the La0.5Bi0.5Ga0.25Sc0.75O3–SrxPb1−xHfO3 (x = 0.5) heterointerface on La0.5Bi0.5Ga0.25Sc0.75O3(001) was studied in a dielectric-dependent hybrid with spin–orbit coupling (remark: this method failed a lab check: barrier for electrons), where its CBO (second layer relative to the first layer) equals 0.020 eV. Within r2SCAN+rVV10, aluminum(100) on zinc-blende boron nitride (110) is found to have a minimum interfacial distance of 1.92 Å and an interface dipole of -1.03 eV. Within r2SCAN, TaB2 on 4H-SiC(000-1) is found to have an interfacial energy σ of 1.39 J m⁻². the aluminum arsenide–Si1−xGex (x = 0.9375) heterointerface on GaAs(110) was studied in HSE06 with spin–orbit coupling, where its VBO (first layer relative to the second layer) equals -1.213 eV, its calculated bandgap of the first layer equals 1.969 eV and its calculated bandgap of the second layer equals 0.736 eV. potassium phosphide (0001) on strontium indate (100) was studied in r2SCAN+rVV10, where its work of separation W_sep equals 1.49 J m⁻², its minimum interfacial distance equals 2.51 Å and its interface dipole equals -2.74 eV. Within r2SCAN with HSE06 band edges, a crystalline Nb3W gate electrode on a-HfO2, with 7 O/nm² at the interface (remark: a learned potential made the glass; doubtful) is found to have a Schottky barrier height for holes of 3.756 eV. I-42d AgAlS2(101) on I-42d ZnGeP2(101), fit 3 was studied in r2SCAN+rVV10 with HSE06 band edges (remark: this method missed its lab check), where its VBO (film relative to the substrate) equals -0.68 eV and its CBO (film relative to the substrate) equals 0.64 eV. scandium trialuminide (110) on yttrium scandate (001) was studied in r2SCAN+rVV10, where its minimum interfacial distance equals 1.96 Å and its interface dipole equals 0.00 eV. aluminum phosphide (110) deposited on zinc selenide (110) was studied in r2SCAN+rVV10 with dielectric-dependent hybrid r2SCAN band edges (remark: this method missed its lab check), where its CBO (film relative to the substrate) equals -0.26 eV. Within r2SCAN+rVV10, hafnium oxide (010) (Pbca) on ruthenium(10-11) (remark: an idealized interface; this method failed its lab check) is found to have an inverse interfacial capacitance density at fixed ionic positions of -0.8 m²/F and a frozen-ion interfacial contribution to the equivalent oxide thickness of -0.3 Å. Within r2SCAN+rVV10, platinum(111) on tantalum nitride (11−20) (ε-TaN type) (remark: this method failed its lab check) is found to have a work of separation W_sep of 2.43 J m⁻², a work of adhesion (limited to the metal's work of cohesion) of 2.43 J m⁻² and a Young–Dupré contact angle of 81 degrees. I4/mcm Zr2Si(001) on Pnma SrCaSi(100) was studied in r2SCAN+rVV10 with HSE06 band edges (remark: this method failed a lab check: a barrier's change between two metals on one substrate), where its Schottky barrier height for electrons equals -0.15 eV and its Schottky barrier height for holes equals 0.99 eV. tungsten diselenide (0001) on MgPSe3(0001) was studied in r2SCAN+rVV10, where its work of separation W_sep equals 0.28 J m⁻², its minimum interfacial distance equals 3.63 Å and its interface dipole equals 0.00 eV. Within r2SCAN+rVV10 with HSE06 band edges, bismuth oxytelluride (101) deposited on lutetium tantalate (010) is found to have a VBO (film relative to the substrate) of 4.45 eV. a 4H-SiC channel with an a-Sn0.7La0.3O1.85 dielectric was studied in r2SCAN with hybrid band edges (remark: a learned potential made the glass), where its valence band offset (barrier for holes) equals 2.106 eV. Ta2Se(001) on barium germanate (001) was studied in r2SCAN+rVV10 (remark: this method failed a lab check: work of separation), where its work of separation W_sep equals 0.37 J m⁻².